Simulation summary

Formula, Space group, System, Method, Work function [eV]
Zr2PdH2 (100), "I4/mmm, #139", 9.5 Å thick, r2SCAN+D3(BJ)-ATM, 3.73